Simulation summary

[DD-PBE0 on HSE06 geometries] A-type La₂O₃, Si_La–V_O center, q = +2, S = 1/2, 6-fold coordinated O site with a mean La–O distance of 2.73 Å, approximate Cs symmetry: net spin on all the La atoms = 0.71 electrons, net spin on all the O atoms = 0.29 electrons, net spin on all the Si atoms = 0.00 electrons